Calculations on O on C's site next to Sn on C's site in C [Fd-3m] (charge -1, spin 1/2, about C1 symmetry, nucleus: C with 1 O at 1.30 Å and 3 C at 1.50 to 1.55 Å, 3.06 Å from the atom with the most spin) with HSE06 yield a smallest-magnitude principal value of the ¹³C hyperfine tensor of 23.3 MHz, a middle principal component of the carbon-13 HFC tensor (ordered by magnitude) of 23.6 MHz, an A(¹³C) principal value (largest in magnitude) of 39.4 MHz and a core-polarization contribution to the ¹³C isotropic hyperfine coupling constant of -4.87 MHz.

With PBEsol on HSE06 geometries, we obtain for interstitial H (charge +1; at the interface; nearest its centre are H at 0.0 Å, Si at 1.6 Å and Ge at 1.7 Å) in a stack of Si0.5Ge0.5 biaxially strained to match the underlying Si(001) substrate (remark: atoms' shifts narrowly missed their lab check; one small model of the interface) a defect-induced Ge 2p BE shift in the initial-state approximation (one atom, 3.9 Å from the defect center) of 0.25 eV, a defect-induced Ge 2p BE shift in the initial-state approximation (one atom, 4.1 Å from the defect center) of 0.24 eV and a defect-induced Si 2p BE shift in the initial-state approximation (one atom, 4.1 Å from the defect center) of 0.25 eV.

With HISS, we obtain for V_O + 2 H near the amorphous HfO2/amorphous SiO2 interface, model 2 (a-HfO2 side of interface 1, d = 0.3 Å) (remark: one site in one model; shallow levels aren't counted; the passivant doesn't stay bonded at the defect; includes a wider rearrangement of the stack; its depth differs with its charge) a thermodynamically stable charge state with EF at the valence band maximum of amorphous HfO2 of 4 e and a stable charge q with the Fermi energy at the amorphous HfO2 conduction-band edge of 0.00 e.

With HSE06, we obtain for H_i in cuprite Cu2O (total spin moment of 0 μB in the +1 charge state and 1 μB in the 0 charge state, with a metastable structure in the 0 charge state) (remark: one vibration describes it poorly; such barriers missed their lab check, and real ones can be far lower) a classical activation energy for hole capture at charge 0, from the CC diagram of 1.28 eV.

Calculations on amorphous Ni50Ta50 with one Ta atom replaced by Bi (site average) with RPBE on r2SCAN geometries (remark: not checked against measurements; a learned potential made the glass; only 2 sites gave a value) yield an energy of substitution with Bi and Ta chemical potentials taken from the bulk elements of 1.56 eV.

Calculations on a surface Al atom (bonded to 3 N, and to F of the adsorbate; 1.7 Å below the adsorbate-free surface's top heavy atom) beside reacted CF2 (split into C (on Al and N) and 2 × F (on Al)) on AlN(0001) with 75% F coverage relative to the top-layer Al sites (coverage = 1.00/nm2) with r2SCAN ΔSCF on r2SCAN+rVV10 geometries (remark: its lab check passed, but had no case like this; the slab has an unscreened polarization field; the slab's own field lowers the top's lines by roughly 0.55 eV against the substrate's; its calibration, in a metal, may not carry over; other products may be lower) yield an EB(Al 2p3/2) (adsorbate-free surface E_vac = 0, calibrated to one experimental line) of 79.98 eV.

With r²SCAN, we obtain for an O atom (bonded to 1 Ga and 3 Zn; 3.15 Å from the defect) at an O vacancy holding two H (charge +2; as one H on metal and a hydroxyl; the missing O was bonded to 1 Ga and 3 Zn; nearest metals Ga at 1.7 Å, Zn at 2.1 Å, Zn at 2.1 Å, Zn at 2.3 Å and Zn at 3.4 Å) in a-Ga-Zn-O (cation ratio Ga:Zn = 1:5) (remark: not checked against measurements; a learned potential made the glass; without the cell's charged background, about 0.2 eV higher per unit of positive charge; with the core hole its sign may differ) an O 1s binding energy shift in the initial-state approximation, relative to the O mean in the pristine film of 0.16 eV and an initial-state O 1s core-level binding energy shift relative to the same atom in the defect-free structure of 0.04 eV.

Calculations on CH2 adsorbed on Ru(0001) precovered with 5.9 C2H5 per nm² (1.02 nm² cell) with rev-vdW-DF2 (remark: this method missed its lab check on clean surfaces; the layer rearranges into a higher form than its reference, and a lower one may exist) yield a formation energy relative to CH4(g) and H2(g) of 0.92 eV and an E_ads − E_ads(clean surface), positive if weaker of 0.52 eV.

With r2SCAN on HSE06 geometries, we obtain for the F_O-N_O complex in tetragonal GeO2 (charge +1, spin 1/2, about C2v symmetry, nucleus: Ge with 4 O at 1.81 to 1.89 Å, 1 N at 1.89 Å and 1 F at 2.07 Å, 1.89 Å from the atom with the most spin, mean of 2 alike) (remark: the isotropic part lacks core polarization) an isotropic ⁷³Ge hyperfine constant of 21.8 MHz and a uniaxial part (A∥ − A_iso)/2 of the Ge-73 hyperfine tensor of 0.54 MHz.

Calculations on the B_C-V_Si complex in 4H-SiC (on the hexagonal site of Si and the quasi-cubic site of C, magnetic moment 1 μB at charge 0 and 2 μB at charge -1, metastable configuration at charge 0) with HSE06 (remark: the same atoms are lower as another defect; may be a broken-symmetry spin state; such energies were too low in their lab check) yield a vertical emission energy for radiative electron capture at charge state 0 of 1.80 eV, a vertical excitation energy from the defect level to the CBM, initial charge state -1 of 2.33 eV, a vertical transition energy for radiative hole capture, initial charge state -1 of 0.81 eV and a vertical optical transition energy for hole ionization at q = 0 of 1.34 eV.

Calculations on an ordered monolayer of the phosphonic acid C6H7O3P (R-PO(OH)2 → RPO3* + H2, R = phenyl) on bare Au(111) surface with rev-vdW-DF2 (remark: this kind of calculation missed its lab check; without the herringbone reconstruction) yield a grafting density giving the lowest per-molecule energy (of 3.43, 3.92 and 4.58) of 4.58 molecules/nm².

With RPBE//rev-vdW-DF2, we obtain for AlI3(ads) → AlI2(ads) + I(ads) over EtCp-precovered (3.0 per nm²) Al/Ni-terminated NiAl(110) (lateral cell area: 1.64 nm²) (remark: the saddle has no imaginary mode on a rigid slab; any barrier to entering the layer is left out) an ETS − E(gas-phase reactant) of 1.13 eV.

With rev-vdW-DF2, we obtain for an ordered monolayer of the carboxylic acid C12H25NO2 (R-COOH → RCOO* + H*, R = 11-aminoundecyl, H* on a surface anion) on α-Al2O3 (surface orientation (0001), no adsorbates) (areal density 2.56 nm⁻², 1-molecule supercell) (remark: this kind of calculation missed its lab check; such tilts were far too large) a chain tilt with respect to the substrate normal of 61 °.

Calculations on an O atom (bonded to 2 Ga and 1 Zn; 3.09 Å from the defect) at an O vacancy holding one H (charge +1; as H on metal; the missing O was bonded to 1 In, 1 Ga and 1 Zn; nearest metals Ga at 1.9 Å, In at 2.2 Å, Zn at 2.2 Å, Ga at 3.4 Å and Ga at 3.6 Å) in a-InGaZnO (In:Ga:Zn = 1:4:1) with LAK on r2SCAN geometries (remark: such values missed their lab check; a learned potential made the glass) yield a ¹⁷O C_Q of 5.74 MHz.

Calculations on Mn_Ga in β-Ga2O3 (octahedral Ga site, neutral, 4 unpaired electrons, 1×10²⁰ cm⁻³, axes b < c < a) with r2SCAN + T-matrix and Boltzmann transport (remark: this method missed its lab check; leaves out scattering by the defect's spin or reorientation) yield an a-axis phonon thermal conductivity at 300 K of 13.3 W/m·K, a phonon thermal conductivity in the b direction at 300 K of 21.2 W/m·K and a lattice thermal conductivity κL along c* at 300 K of 17.3 W/m·K.

With transition-state theory on HSE06-D3(BJ)//r2SCAN+rVV10, we obtain for the reaction ZnEt2 → ZnEt* + Et* (dissociative adsorption) on bare ZrO2(-111) in the monoclinic phase (lateral cell size 1.33 nm²) (remark: r2SCAN+rVV10 missed its lab check on barriers; a lower path may exist; the saddle may be that of another motion) a common logarithm of the rate coefficient in s⁻¹ for reaction from the adsorbed state at T = 100 °C of 4.3, a common logarithm of the rate coefficient in s⁻¹ for reaction from the adsorbed state at T = 200 °C of 6.2, a common logarithm of the rate coefficient in s⁻¹ for reaction from the adsorbed state at T = 300 °C of 7.4 and a common logarithm of the rate coefficient in s⁻¹ for reaction from the adsorbed state at T = 400 °C of 8.2.

With HSE06, we obtain for K on Mg's site in MgZnSe2 [P-4m2] (an ordered alloy) (remark: this charge state isn't settled) a shortest K–Se bond length, q = +3 of 2.89 angstrom, a displacement of K from the lattice site in charge state +3 of 1.41 angstrom, a shortest K–Se bond length, q = 0 of 2.95 angstrom, a displacement of K from the lattice site in charge state 0 of 0.46 angstrom, a shortest K–Se bond length, q = -1 of 2.90 angstrom and a displacement of K from the lattice site in charge state -1 of 0.18 angstrom.

Calculations on the gas-phase ligand exchange MoHCp(CO)3 + AlCl3 → MoHCl(CO)3 + AlCpCl2 with transition-state theory with Eckart tunneling on PBE0-D3(BJ)//ωB97X-D3(BJ) (remark: not checked against measurements; in ωB97M-V at 300 °C it's limited by the products' separation, so only an upper bound) yield a log₁₀[k∞(100 °C)/(cm³ molec⁻¹ s⁻¹)] of -32.0, a log₁₀[k∞(200 °C)/(cm³ molec⁻¹ s⁻¹)] of -26.8, a log₁₀[k∞(300 °C)/(cm³ molec⁻¹ s⁻¹)] of -23.4 and a log₁₀[k∞(400 °C)/(cm³ molec⁻¹ s⁻¹)] of -21.1.

Calculations on the gas-phase reaction SiHCl3 + Si(CH3)3(N(CH3)2) → SiHCl2N(CH3)2 + SiCl(CH3)3 with PBE0-D3(BJ)//ωB97X-D3(BJ) (remark: not checked against measurements) yield a H(products) − H(reactants) at 298 K of -42.6 kJ mol⁻¹.

Calculations on boron diffusing interstitially in hexagonal Ta2AlC [P6_3/mmc] (ground state B_C with the C atom pushed out, fast direction lying in (001), p(B2H6) = p(H2) = 1 bar, infinite dilution, compound formation suppressed) with r2SCAN+rVV10 + harmonic transition-state theory on rescaled r2SCAN geometries and vibrations (remark: not checked against measurements; the lowest interstitial has a host atom off its site, which may take a high barrier to reach; in the undisturbed crystal it would dissolve less, bind to vacancies more strongly and perhaps move faster; reaching this path from the most stable site may cost more; beyond the dilute limit, so only a formal value) yield a base-10 logarithm of the permeability in atoms per meter per second at 400 °C of 11.3 and a base-10 logarithm of the permeability in atoms per meter per second at 800 °C of 17.4.

Calculations on an In atom (neighbours O at 2.07, 2.09, 2.14, 2.24 and 2.28 Å; nearest metal In at 3.23 Å; 2.23 Å from the defect) at an O vacancy with one H 3.5 Å away (charge 0; as H on metal; the missing O was bonded to 1 In, 1 Ga and 2 Zn; the metals nearest to the vacant site are In at 1.7 Å, In at 2.2 Å, In at 2.3 Å, Zn at 2.9 Å and Ga at 3.4 Å) in a-InGaZnO (In:Ga:Zn = 4:2:3) with HSE06 on r2SCAN geometries (remark: not checked against measurements; a learned potential made the glass; this method's Ga and In couplings were 30 to 70% too small in two measured radicals; the isotropic part lacks core polarization; this form is never the stable one in HSE06) yield an isotropic part of the ¹¹⁵In hyperfine tensor of 64.1 MHz, a smallest-magnitude principal value of the ¹¹⁵In hyperfine tensor of 51.6 MHz, an A_mid(¹¹⁵In) (hyperfine principal value of intermediate magnitude) of 53.6 MHz and a largest-magnitude principal value of the ¹¹⁵In hyperfine tensor of 87.1 MHz.

Calculations on a 6-atom Ti cluster on α-cristobalite SiO2(101) with 2.4 OSiMe3 and 2.4 OH per nm² with r2SCAN+rVV10 (remark: this method missed its lab check; reactions weren't searched for, so a lower one may exist) yield a ΔE (surface-bond-breaking vs lowest-energy intact configuration) of -9.10 eV.

Calculations on As_In in rhombohedral ZnInGaO4 [R3m] (ordered approximant, net defect charge +2 e, 1×10²⁶ defects/m³, e-ph scattering omitted) with PBEsol (partly with r2SCAN force constants) + T-matrix and Boltzmann transport (remark: the same calculation in r2SCAN missed its lab check on dopants that give free carriers; the defect's scattering is probably a little low; the real, disordered material conducts heat much less well) yield a mean inverse phonon lifetime at 0.5 THz from defect-induced force-constant changes alone of 0.023 ns⁻¹, a mean inverse phonon lifetime at 1 THz from defect-induced force-constant changes alone of 0.34 ns⁻¹, a mean inverse phonon lifetime at 1.5 THz from defect-induced force-constant changes alone of 1.7 ns⁻¹ and a mean inverse phonon lifetime at 2 THz from defect-induced force-constant changes alone of 6.6 ns⁻¹.

Calculations on a supported cluster of 4 rhenium atoms on bare β-Mo2N(001) (most stable isomer not lying flat on the surface) with GGA-PBEsol yield a shortest Re-Re distance in the cluster of 2.31 angstrom, a shortest distance to a surface N atom of 2.02 angstrom, a cluster charge by Bader (QTAIM) partitioning of -0.50 e, a ms of the cluster (Hirshfeld, net) of 0.0 Bohr magnetons and a cluster–support adhesion energy, E_adh (gas-phase cluster fixed in the adsorbed geometry as reference, positive for binding) of 14.36 eV.

Calculations on the fourth transition state in the aqueous cleavage of the Si-Si bond of SiF3-Si(SiH3)2GeH3 (a cluster model of SiGe) by F⁻ (3 further explicit waters, etchant at 1 mol/L, associative path; at this point: 2 H transfers) with B3LYP-D4/C-PCM yield a silicon–silicon separation along the bond to the leaving group of 4.841 angstrom and an unsigned wavenumber of the imaginary mode of 502 cm-1.

Calculations on aqueous [Hf(C2O4)2(OH)2(H2O)]²⁻ (pentagonal bipyramidal, singlet, ligand bound by 4 carboxyl O; ligand, in any protonation state: oxalate) with B3LYP-D4/C-PCM with no outer waters yield a max. harmonic vib. freq. of 3865 cm-1.

Calculations on the intermediate in the aqueous cleavage of the Ge-Ge bond of Ge(GeH3)(OH)2-GeH3 (a cluster model of germanium) by HF2⁻ (2 further explicit waters, etchant at 1 mol/L, direct path with no adduct; at this point: with the bond broken and a new group on the center) with B3LYP-D4/C-PCM yield a germanium–germanium separation along the bond to the leaving group of 4.188 angstrom, a length of the new Ge-F bond of 1.791 angstrom and an angle of the new bond relative to the bond to the leaving group of 135 °.

Calculations on the aqueous oxidation of the Si-Sb bond of SiH2(OH)-SbH2 (a cluster model of antimony-doped silicon) by H2O2 with HCl (3 extra explicit H2O, preassociated etchant at 1 mol/L, multistep oxidation) with LC-ωPBE-D3(BJ)/SMD//B3LYP-D4 (remark: this method missed its lab check) yield a Gibbs energy change ΔG for forming the prereaction complex from the separated reactants at 25 °C of 19.0 kJ mol⁻¹, a ΔG‡(TS1) vs. separated reactants (Si–O formation + H transfer, 25 °C) of 66.2 kJ mol⁻¹, a relative Gibbs energy of the intermediate adduct (25 °C, separated reactants taken as zero) of 45.1 kJ mol⁻¹, a ΔG_TS2 relative to the separated reactants, concerted Sb-O formation, Si-Sb and O-O scission and 3 H transfers, 25 °C of 113.6 kJ mol⁻¹ and a product-complex free energy at 25 °C, referenced to the free reactants of -442.4 kJ mol⁻¹.

With RPBE, we obtain for N diffusion along the Σ11 [1-10] symmetric tilt boundary with a (113) boundary plane in fcc Ir (remark: the same calculation in r2SCAN missed its lab check) an energy difference between substitutional N and the most stable state of N there of 0.69 eV and an interstitial N energy relative to the most stable N site there of 0.00 eV.

With binary-encounter-Bethe (BEB) theory on G0W0 levels//ωB97X-D3(BJ), we obtain for gaseous Al(EtCp)Me2 (name: (ethylcyclopentadienyl)dimethylaluminium) (remark: not checked against measurements) a Maxwellian electron-impact ionization rate coefficient at Te = 2 eV of 9.7e-16 m³/s, a Maxwellian electron-impact ionization rate coefficient at Te = 3 eV of 6.9e-15 m³/s, a Maxwellian electron-impact ionization rate coefficient at Te = 5 eV of 4.1e-14 m³/s and a Maxwellian electron-impact ionization rate coefficient at Te = 10 eV of 2e-13 m³/s.

Calculations on the Ag_Zn-Li_i complex in wurtzite ZnO (Cs-symmetric defect, net charge 0) with RPBE at r2SCAN's lattice yield an average Li–O bond length over 2 bonds to the defect Li of 1.828 angstrom.

Calculations on one Kr atom in amorphous Ta2O5 (at one cell's bottleneck, in a ring of 6 Ta and 6 O atoms, centred 1.67 Å from the nearest atom of the undisturbed glass, closest contact Kr to O 2.55 Å) with r2SCAN+rVV10 (remark: a learned potential made the glass; bonds of the glass change; the energy may include a settling of the glass) yield a jump length across the barrier of 4.5 angstrom, a largest net host-atom displacement for the hop across the barrier of 1.6 angstrom, an activation energy for that single hop out of the shallower well (coarser computational settings) of 2.00 eV and a barrier height of that single hop above the lower of its two minima, at coarser numerical settings of 2.93 eV.